| formula | symmetry | method | modulus of rigidity (G) [GPa] | Young's modulus of elasticity [GPa] |
|---|---|---|---|---|
| KSc4As2Te3 | P63/mmc | DFT-r2SCAN | 36 | 89 |